First-principles data

When the reaction Cl* + H* → HCl(g) (recombinative desorption) at the two atoms of one dimer (Si-Cl and Si-H) on hydrogen-covered Si(001)-(2×1) surface, apart from the reaction site, with one gallium atom directly underneath that site (2.36 nm² simulation cell) is calculated with r²SCAN+rVV10 (remark: this method missed its lab check on barriers), the E_a is 2.23 eV, the backward barrier from the adsorbed products is 0.09 eV and the energetic span of the reaction path, desorption included (largest rise from any state to a later one) is 2.33 eV. When the reaction Si-Si + NH3 → Si-NH2 + H-Si of one molecule with one Si-Si bond in a-Si:H (10% H, H12Si108 cell) (bond with the minimum transition-state energy among those sampled) is calculated with rev-vdW-DF2 on r²SCAN+rVV10 geometries (remark: barely checked against measurements; a learned potential made the glass; probably about 0.2 eV too low, to judge by coupled cluster on molecules; includes the molecule's move from another atom, where it may react more easily), the activation energy E_a from the lowest-energy pre-reaction state at the bond is 2.01 eV. When the etch step I(g) → I (on its neighbour Si), with the surface's Si-Si parted (the first reaction of I• near the Si-Si chain bond of (*Si)(*SiH)2SiI) on Si(110) with one H bonded to every outermost Si atom (in-plane supercell area: 1.25 nm2) is calculated with HSE06-D3(BJ)//r²SCAN+rVV10 (remark: this method missed its lab check on barriers; a barrierless path may exist; another bond may react more easily; semilocal DFT tends to lower or remove radicals' barriers), the activation barrier relative to the adsorbed state is 0.24 eV and the activation barrier in the reverse direction is 0.21 eV. When the reaction HexSH → C6H13S* + H* (by S-H scission; HexSH = hexanethiol) on bare Ru(0001) slab (1.01 nm² periodic slab model) is calculated with RPBE//r²SCAN+rVV10 (remark: r2SCAN+rVV10 missed its lab check on barriers; a lower path may exist), the activation energy from the adsorbed state is 0.14 eV and the energy of the transition state with respect to the separated reactants is -0.18 eV.